Simulation summary

Formula & System & Functional & Remark & log10(kf/s⁻¹) at 200 °C & log10(kf/s⁻¹) at 300 °C & log10(kf/s⁻¹) at 400 °C & log10(k_rev/s⁻¹) at 300 °C, per site at unit coverages & log10 of the fraction of gas-phase collisions with the surface that lead to reaction at 300 °C \\
\hline
the reaction SiH2I2* → SiHI2* + H* on Si-terminated CoSi2(111) precovered with 16.1 Si per nm² & 1.12 nm² cell & harmonic transition-state theory on optB88-vdW//rev-vdW-DF2 & the same calculation in rev-vdW-DF2 missed its lab check on clean surfaces' barriers & 7.5 & 8.4 & 9.0 & 1.2 & -3.3 \\